vapor-phase GeH2 insertion into a bond of InCl3 producing In(GeH2Cl)Cl2; ωB97X-D3(BJ); In-Cl distance (broken bond, in the product): 3.68 Å; In-Cl Mayer bond order (broken bond, in the product): 0.06; In-Ge distance (new bond in the product): 2.55 Å; In-Ge Mayer bond order (new bond in the product): 0.88; Ge-Cl distance (new bond in the product): 2.16 Å; Ge-Cl Mayer bond order (new bond in the product): 1.00
gas-phase formation of In(CH3)2Cl and Si(CH3)4 from In(CH3)3 and SiCl(CH3)3 via ligand exchange; ωB97X-D3(BJ); In-Cl distance (new bond in the first product): 2.36 Å; In-Cl Mayer bond order (new bond in the first product): 0.92; Hirshfeld charge on the In in the first product: 0.62 e; Si-C distance (new bond in the second product): 1.88 Å; Si-C Mayer bond order (new bond in the second product): 1.12; Hirshfeld charge on the Si in the second product: 0.39 e
the product complex of the gas-phase ligand exchange NiCl2 + In(CH3)3 → Ni(CH3)Cl + In(CH3)2Cl, triplet; ωB97X-D3(BJ); In-Cl distance (bond that the reaction forms): 2.56 Å; In-Cl Mayer bond order (bond that the reaction forms): 0.42